At the harmonic transition-state theory on r2SCAN+rVV10//rev-vdW-DF2 level, the decomposition AlBrCl3* → AlBrCl2* + Cl* over Al-terminated γ-TiAl(110) (remark: the same calculation in rev-vdW-DF2 missed its lab check on barriers; DFT didn't follow the whole path; the slab's lower magnetic state isn't used) shows a 200 °C forward rate constant, log10(k/s⁻¹) of 1.3, a 300 °C forward rate constant, log10(k/s⁻¹) of 3.4, a 400 °C forward rate constant, log10(k/s⁻¹) of 4.8 and a log10(k_rev/s⁻¹) at 300 °C, per site at unit coverages of 0.6.